First-principles data

Q: What does MACE-MPA-0 (machine-learned potential) give for monoclinic TaScSr$_{2}$O$_{6}$ (space group C2/c, monoclinic) (+1.5% (001) biaxial strain)?
A: The cell volume per atom is 13.7 Å³/atom.